First-principles data

Q: What does DFT (r2SCAN) give for FePSe (P21/c)?
A: The Fe RMS displacement per axis at 298 K is 0.051 Å, the P RMS displacement per axis at 298 K is 0.061 Å and the Se RMS displacement per axis at 298 K is 0.055 Å.

Task: estimate the r2SCAN+U result for Zn4MnO5 (P3m1).
Answer: volume per atom 12 Å3/atom